Calculated properties

With GGA-PBE, we obtain for the (100) surface of BaNiS2 (P4/nmm) (8.7 Å film) a DOS near E_F (about ±0.2 eV) of 0.681 states/eV per atom.
Calculations on monoclinic Mg2Zn2SSeTe2 (Pm, monoclinic) with GLLB-SC (remark: doubtful) yield a directional harmonic mean hole mass ⟨1/m_h*⟩⁻¹ of 0.519 m0.
With GGA-PBE, we obtain for trigonal AuPdSn2 (11-20) (P-3m1, trigonal) (8.5 Å film) a DOS near E_F (about ±0.2 eV) of 0.641 states/eV per atom.
Calculations on monoclinic Nb4V2C3N3 (C2/m, monoclinic) with GGA-PBEsol yield a min. internuclear distance of 2.035 Å.
Calculations on cubic Ge5C3 (P-43m, cubic) with GFN1-xTB (tight binding) yield a Voigt–Reuss–Hill shear modulus of 68.97 GPa, a Hill-averaged Young's modulus of 173.8 GPa, a C11 of 193.9 GPa, a C12 of 83.94 GPa, a C44 of 80.26 GPa and a highest zone-center phonon frequency of the computed cell of 513.3 cm^-1.
Calculations on monoclinic GaAlP2 (Cm, monoclinic) with GGA-PBE yield a length of lattice vector a of 14.44 Å, a unit-cell edge length b of 3.885 Å and a c-axis length of 6.724 Å.
Calculations on cubic Fe (001) (Fm-3m, cubic) (9.1 Å film) with PET-OMat-S (machine-learned potential) yield a surface energy of 2.59 J m⁻². As measured, Fe (Im-3m) has a mean surface energy of 1.95 J/m² (in ultra high vacuum or helium).
Calculations on In3GaSe4 (Pm) with PBE+D3(BJ) yield an electron effective mass m* of 0.07 m0.
Calculations on the (311) surface of Ru (Fm-3m) (13.5 Å film) with LDA yield a WF of 4.81 eV. As measured, Ru (hcp, P63/mmc) has a work function of 4.8 eV (polycrystal).
With HSE06@PBE, we obtain for a two-dimensional crystal of 3R-MoSe2 (R3m, rhombohedral) (1 layer) an electron affinity χ of 3.34 eV.
Calculations on the (100) surface of Mg3Zn2O5 (C2/m) (8.7 Å film) with GGA-PBE yield a surface energy of 2.32 J m⁻².
Calculations on MgCd4S4Te (I-4m2) with GGA-PBE (remark: without LO-TO splitting) yield a highest Γ-point phonon frequency of 324 cm^-1.